DFT results

YNb2Fe2 (space group I4/mmm, #139)
functional: r2SCAN
plasma frequency: 3.31 eV
rms Fermi velocity: 3.77 ×10⁵ m/s
resistivity times mean free path: 17.8 ×10⁻¹⁶ Ω m²
lowest plasma frequency: 2.66 eV
highest plasma frequency: 3.59 eV
resistivity times mean free path along best axis: 16.0 ×10⁻¹⁶ Ω m²

HfTi5Ru6 (space group Immm, #71)
functional: r2SCAN
plasma frequency: 3.71 eV
rms Fermi velocity: 6.23 ×10⁵ m/s
resistivity times mean free path: 24.2 ×10⁻¹⁶ Ω m²
lowest plasma frequency: 3.56 eV
highest plasma frequency: 3.82 eV
resistivity times mean free path along best axis: 23.2 ×10⁻¹⁶ Ω m²